bare silicon (001) surface with a 2×1 reconstruction, band of the bend of SiH bonded to three Si (2 modes per cell) at the reacting site after the step AsH3(g) → AsH2* + H* (at the two atoms of one dimer (bare Si and bare Si)), 2.4 nm² cell
functional: rev-vdW-DF2
remark: not checked against measurements; the product may have lower forms
infrared intensity (per cell, field normal to the surface): 0.1 km/mol

non-crystalline InGaZnO4, O atom (bonded to 2 In, 1 Ga and 1 Zn; 3.15 Å from the defect) at an O vacancy holding two H (charge +2; as one H on metal and a hydroxyl; the missing O was bonded to 3 In and 1 Ga; nearest metals In at 2.1 Å, In at 2.2 Å, Ga at 2.3 Å, In at 2.4 Å and Ga at 3.4 Å)
functional: LAK on r²SCAN geometries
remark: such values missed their lab check; a learned potential made the glass
quadrupole coupling C_Q of ¹⁷O: -1.36 MHz

F-terminated m-HfO2(-111) (18.3 F nm⁻²), ligand transfer F* + AlCl(CH3)2 → CH3* + AlFCl(CH3), which hands CH3 to a top Hf atom (originally bonded to 5 F and 3 O; already with 1 CH3 in place of as many F), 1.31 nm² cell
functional: r²SCAN+rVV10
remark: not checked against measurements; a surface atom is also pulled from its site; the product has a lower form; the starting surface has a lower form; the surface is metastable, as it has a lower form
reaction energy (from the separated reactants to the separated products): 1.34 eV
desorption energy of the gaseous product: 2.37 eV

α-cristobalite SiO2(101) with 4.9 single silanols per nm², Mo atom (in Cl3HMoO; bonded to O and 3 Cl, and to O of the surface) of the adsorbed product of the step O-MoCl4* + H2O → O-MoCl3(OH)* + HCl (earlier: MoCl5 binds at O-H and loses Cl as HCl), coverage 0.61 per nm²
functional: HSE06 ΔSCF on r²SCAN+rVV10 geometries
remark: its lab check passed, but had no case like this; its calibration, in a metal, may not carry over; the product may have lower forms; about the mean of a spin-split line; functionals disagree widely; less sure for a transition metal in a compound
core-level Mo 3d5/2 binding energy (from the vacuum level of the adsorbate-free surface, calibrated to one measured line): 239.17 eV

clean (0001) surface of ruthenium, reaction HfCp(NMe2)3 → C11H22HfN3* + H* (by C-H scission; HfCp(NMe2)3 = (cyclopentadienyl)tris(dimethylamido)hafnium) at a full inhibitor layer of 3-hexyne (bound by hexyne → C6H9* + ½ H2; 3.2 per nm²), 1.57 nm² cell
functional: optB88-vdW//r²SCAN+rVV10
remark: not checked against measurements
transition-state energy (relative to the separated reactants): 1.04 eV
activation barrier (from the adsorbed state): 2.07 eV
shift of the transition-state energy by the inhibitor (inhibited less uninhibited surface, each at its best site): 3.21 eV